With DFT (PBEsol), we obtain for a neutral Ti vacancy in ZrTiN (space group Cmmm) (24-atom cell) a density of states within about 0.4 eV of the Fermi level of 0.635 states/eV per atom.

With PET-OMat-S (machine-learned potential), we obtain for HfTaC2 (space group P4/mmm) a formation energy of -0.85 eV per atom.

Calculations on a (11-20)-oriented InAu2Bi surface (space group P-6m2) (4.4 Å thick layer) with r2SCAN meta-GGA (remark: doubtful) yield a density of states within about 0.2 eV of the Fermi level of 0.642 states/eV per atom.

Calculations on the (0 0 1) surface of InNbO4 (indium orthoniobate) (space group P2/c) (10.3 Å thick layer) with HSE03 yield an ionization energy of 7.65 eV.